Q: What does HSE06 on r²SCAN geometries give for an O atom (neighbours Ga at 1.83 Å (which has 4 O), In at 2.08 Å (5 O), Zn at 2.29 Å (5 O); 3.76 Å from the defect) at an O vacancy holding one H (charge -1; as H on metal; the missing O was bonded to 3 In; nearest metals In at 2.0 Å, In at 2.6 Å, In at 2.9 Å, Zn at 3.1 Å and In at 3.6 Å) in amorphous InGaZnO4 of low density (4.75 g/cm³) (remark: such values missed their lab check; a learned potential made the glass; metals trap two of the electrons, and in HSE06 such forms are almost never as stable as charge +1; the sign means little, as η is near 1)?
A: The C_Q (e²qQ/h) of ¹⁷O is -4.61 MHz and the asymmetry η_Q of the quadrupole coupling tensor is 0.95.